We ran r2SCAN on an In atom (bonded to 6 O; to 5 O without the defect; 3.71 Å from the defect) at an O vacancy holding one H (charge -1; as H on metal; the missing O was bonded to 2 In and 2 Zn; nearest metals Zn at 1.7 Å, In at 1.9 Å, Zn at 2.2 Å, In at 2.4 Å and Zn at 3.3 Å) in amorphous In-Ga-Zn oxide (In:Ga:Zn = 3:1:1) (remark: such values missed their lab check, which had only other elements; a learned potential made the glass; it may ionize in a larger cell; metals trap two of the electrons, and in HSE06 such forms are almost never as stable as charge +1) and found that its ¹¹⁵In nuclear quadrupole coupling constant (C_Q) is 314 MHz and its asymmetry parameter of the nuclear quadrupole interaction is 0.51. We ran LAK on r²SCAN geometries on an O atom (bonded to 1 Ga and 2 Zn; 2.51 Å from the defect) at an O vacancy holding two H (charge 0; as two H on metals; the missing O was bonded to 2 Ga and 1 Zn; nearest metals Ga at 1.8 Å, Ga at 1.9 Å, Zn at 2.5 Å, Ga at 2.6 Å and Zn at 3.2 Å) in amorphous 1:3:6 indium-gallium-zinc oxide (remark: such values missed their lab check; a learned potential made the glass) and found that its NQCC C_Q for ¹⁷O is 3.87 MHz. When a substitutional fluorine impurity (F_O) in amorphous In-Ga-Zn-O of composition In:Ga:Zn = 2:2:1 (at an O site originally bonded to Zn at 1.98 Å, Zn at 1.99 Å, In at 2.13 Å, In at 2.33 Å) is calculated with DD-PBE0 (remark: a learned potential made the glass; not checked against measurements; one site in one model; includes a lasting rearrangement of the glass), the (+/−) charge transition level below the CBM is 0.15 eV. We ran HSE06 on r²SCAN+rVV10 geometries on 2H-MoSe2 (space group P63/mmc) with V replacing 4.17% of the Mo atoms (6.7×10²⁰ cm⁻³) (bulk layered crystal, periodic array of neutral dopants, at the undoped r2SCAN+rVV10 lattice, no spin-orbit coupling) (remark: this method missed its lab check) and found that its theoretical E_g(doped) − E_g(undoped), taken between host-like band edges is -0.072 eV. We ran r²SCAN with a full core hole on an O atom (neighbours In at 2.07 Å (which has 5 O), In at 2.11 Å (7 O), In at 2.27 Å (7 O), In at 2.42 Å (6 O)) in a-InGaO (In:Ga = 2:1) (defect-free, quenched sample 5, 1 eV broadening, energy scale calibrated to ZnO's measured peak) (remark: not checked against measurements; a learned potential made the glass) and found that its O K-edge absorption cross section at the 1st of 4 peaks is 0.93 Mb, its O K-edge absorption cross section at the 2nd of 4 peaks is 0.71 Mb, its peak absorption cross section σ_peak at the oxygen K edge (3rd peak out of 4) is 0.81 Mb and its σ_peak (O K-edge, peak 4 of 4) is 0.50 Mb. When an O atom (neighbours Ga at 1.88 Å (which has 4 O), Ga at 1.95 Å (5 O), Ga at 1.96 Å (4 O); 3.83 Å from the defect) at an O vacancy holding one H (charge +1; as H on metal; the missing O was bonded to 2 Ga and 1 Zn; nearest metals Ga at 1.7 Å, Ga at 2.2 Å, Zn at 2.7 Å, Ga at 2.9 Å and Ga at 3.5 Å) in amorphous In-Ga-Zn oxide (In:Ga:Zn = 1:4:1) is calculated with LAK on r²SCAN geometries (remark: such values missed their lab check; a learned potential made the glass), the NQCC C_Q for ¹⁷O is 4.97 MHz and the asymmetry parameter of the nuclear quadrupole interaction is 0.39. We ran DD-r²SCAN on the selenium-copper pair (Se_As–Cu_Ga) in gallium arsenide (in its lowest form at each charge) and found that its (0/−) charge transition level above the VBM is 0.31 eV, its ∂(ε(0/-1) − E_VBM)/∂P is -2 meV/GPa and its pressure coefficient of the depth of the (0/-1) charge transition level below the conduction band edge is 116 meV/GPa. When Zn on Ga's site next to a vacancy of Ga in wurtzite GaN in P63mc (charge -1, spin 3/2, about C1 symmetry, nucleus: Ga with 4 N at 1.90 to 1.96 Å, 1.9 Å from the atom with the most spin) is calculated with r²SCAN on HSE06 geometries, the nuclear quadrupole coupling constant (NQCC) of gallium-69 is -11.7 MHz and the integrated spin magnetization in the atom's Voronoi volume is -0.004 electrons. We ran HSE06 ΔSCF on r²SCAN+rVV10 geometries on a C atom (bonded to H, N and C; one of 2 alike) of intact adsorbed pyridine on bare α-Al2O3(1-102) (coverage 0.82 per nm²) (remark: less sure, as electrons probably drifted into a level that the hole pulls down) and found that its C 1s BE (vs. E_vac of the adsorbate-free surface, one-point calibration to experiment) is 291.70 eV. When barium incorporated on the cadmium sublattice in cadmium telluride (in the growth that favours it most, with chemical potentials relative to the elements of -3.2 eV for Ba and 0 eV for Cd) is calculated with r²SCAN+rVV10 with HSE06 band edges (remark: not converged with the cell's size; not checked against measurements), the formation energy at the VBM for charge state +1 is 1.37 eV, the formation energy at the VBM for charge state 0 is 1.49 eV and the formation energy (E_F = E_g/2) is 1.49 eV. We ran PBE0-D3(BJ)//ωB97X-D3(BJ) on an intermediate of the gas-phase ligand exchange Ni(Me-amd)2 + SiH2Cl2 → Ni(Me-amd)Cl + SiH2ClN(C(CH3)(NCH3))(CH3) (singlet, with both the old and the new bonds; Me-amd: N,N'-dimethylacetamidinate) (remark: not checked against measurements; spin-contaminated) and found that its enthalpy relative to the separated reactants at 298 K is -63.0 kJ mol⁻¹. When gaseous Te(NEt2)(OH) (name: (diethylamido)(hydroxo)tellurium) is calculated with ωB97M-V//ωB97X-D3(BJ) (remark: not checked against measurements; the ion is at best metastable), the adiabatic ionization potential is 7.36 eV.